Simulation summary

Formula & Symmetry & Theory & Nearest neighbours (Ir–Al) [Å] & Nearest neighbours (Rh–Al) [Å] \\
\hline
RhIrAl2 & P4/mmm & r2SCAN & 2.59 & 2.59 \\